| formula | system | functional | remark | result |
|---|---|---|---|---|
| pristine TiN(100) | ordered monolayer of the thiol C11H24S (R-SH → RS* + ½ H2, R = undecyl), 3.2 molecules per nm², 2 per cell | BEEF-vdW on rev-vdW-DF2 geometries | this kind of calculation missed its lab check; such changes were mostly too negative | change in work function on coating 0.84 eV |
| pristine Ru(0001) | ordered monolayer of the phosphonic acid C6H7O3P (R-PO(OH)2 → RPO3* + H2, R = phenyl), 3.97 molecules per nm², 2 per cell | rev-vdW-DF2 | this kind of calculation missed its lab check; such changes were mostly too negative | change in work function on coating -1.34 eV |
| β-Si3N4(0001) substrate with 6.0 OH sites/nm² and 6.0 NH sites/nm² | ordered monolayer of the silanetriol C11H26O4Si (O-H* + R-Si(OH)3 → O-Si(OH)2R* + H2O, R = 11-hydroxyundecyl), 4 molecules per nm², 2 per cell | r2SCAN+rVV10 on rev-vdW-DF2 geometries | this kind of calculation missed its lab check; such changes were mostly too negative; the silanes aren't cross-linked | change in work function on coating (the step in the vacuum level, with no band bending) -1.02 eV |
| pristine Cu(111) | ordered monolayer of C6H6O (R-OH → RO* + ½ H2, R = phenyl), 5.21 molecules per nm², 2 per cell | rev-vdW-DF2 | this kind of calculation missed its lab check; such changes were mostly too negative | change in work function on coating -1.02 eV |
| pristine GaN(10-10) | ordered monolayer of the thiol C18H38S (R-SH → RS* + H*, R = octadecyl, H* on a surface anion), 3.04 molecules per nm², 1 per cell | BEEF-vdW on rev-vdW-DF2 geometries | this kind of calculation missed its lab check; such changes were mostly too negative | change in work function on coating (the step in the vacuum level, with no band bending) -0.11 eV |
| pristine Ta(110) | ordered monolayer of the phosphonic acid C10H6F17O3P (R-PO(OH)2 → RPO3H* + ½ H2, R = 1H,1H,2H,2H-perfluorodecyl), 3.72 molecules per nm², 2 per cell | r2SCAN+rVV10 on rev-vdW-DF2 geometries | this kind of calculation missed its lab check; such changes were mostly too negative | change in work function on coating -1.86 eV |
| pristine Ag(111) | ordered monolayer of the thiol C6H5F9S (R-SH → RS* + ½ H2, R = 1H,1H,2H,2H-perfluorohexyl), 3.47 molecules per nm², 1 per cell | rev-vdW-DF2 | this kind of calculation missed its lab check; without the metal adatoms that real thiolates bind; such changes were mostly too negative | change in work function on coating 0.96 eV |
| pristine Cu2O(111) | ordered monolayer of the phosphonic acid C6H2F5O3P (R-PO(OH)2 → RPO3H* + H*, R = pentafluorophenyl, H* on a surface anion), 3.23 molecules per nm², 2 per cell | BEEF-vdW on rev-vdW-DF2 geometries | this kind of calculation missed its lab check; such changes were mostly too negative; a non-stoichiometric surface may be more stable; includes a rearrangement of the surface | change in work function on coating (the step in the vacuum level, with no band bending) 0.73 eV |
| bare monoclinic ZrO2(-111) | ordered monolayer of the phosphonic acid C10H6F17O3P (R-PO(OH)2 → RPO3H* + H*, R = 1H,1H,2H,2H-perfluorodecyl, H* on a surface anion), 2.25 molecules per nm², 1 per cell | r2SCAN+rVV10 on rev-vdW-DF2 geometries | this kind of calculation missed its lab check; such changes were mostly too negative; protons moved, so the layer isn't quite the equation's product | change in work function on coating (the step in the vacuum level, with no band bending) 0.24 eV |
| pristine Au(111) | ordered monolayer of the alkyne C10H18 (R-C≡CH → RCC* + ½ H2, R = octyl), 4.58 molecules per nm², 1 per cell | r2SCAN+rVV10 on rev-vdW-DF2 geometries | this kind of calculation missed its lab check; such changes were mostly too negative; without the herringbone reconstruction | change in work function on coating -2.16 eV |
| bare W(110) | ordered monolayer of the phosphonic acid C8H19O3P (R-PO(OH)2 → RPO3H* + ½ H2, R = octyl), 3.54 molecules per nm², 1 per cell | optB88-vdW on rev-vdW-DF2 geometries | this kind of calculation missed its lab check; such changes were mostly too negative; noisy by about 0.05 eV | change in work function on coating -2.12 eV |
| alpha-phase Al2O3 with a clean exposed (0001) plane | ordered monolayer of the alcohol C18H38O (R-OH → RO* + H*, R = octadecyl, H* on a surface anion), 5.11 molecules per nm², 1 per cell | r2SCAN+rVV10 on rev-vdW-DF2 geometries | this kind of calculation missed its lab check; such changes were mostly too negative | change in work function on coating (the step in the vacuum level, with no band bending) 1.05 eV |